DFT results

1. Br6 Cd1 Cs2 Mg1 (space group R-3m): r2SCAN+rVV10 effective mass of electrons 0.43 m₀
2. NaTa(BO3)2 (space group R-3): r2SCAN effective mass of electrons 1.40 m₀
3. Al2 Te5 (space group Cmc21): r2SCAN+rVV10 effective mass of electrons 0.41 m₀
4. Cu1 H1 O6 P2 (space group C2/c): r2SCAN+rVV10 effective mass of electrons 0.82 m₀
5. Mg4 N12 P6 Se1 (space group I-43m): r2SCAN effective mass of electrons 0.48 m₀
6. Rb1 Sb1 Sr1 (space group Pnma): r2SCAN+rVV10 effective mass of electrons 0.23 m₀
7. Ba2 Ga1 Te5 Ti1 (space group Cmc21): r2SCAN+rVV10 effective mass of electrons 0.43 m₀
8. H2 N1 Pa1 (space group Pmmn): r2SCAN effective mass of electrons 1.90 m₀
9. Ga2 Na4 S5 (space group P21/c): r2SCAN effective mass of electrons 0.33 m₀
10. Ba1 Co1 O5 Tm2 (space group Pnma): r2SCAN+U effective mass of electrons 6.40 m₀
11. C24H30CdN4O10S2 (space group C2): r2SCAN+rVV10 effective mass of electrons 4.80 m₀
12. NdSmO2(O2) (space group Cm): r2SCAN effective mass of electrons 0.99 m₀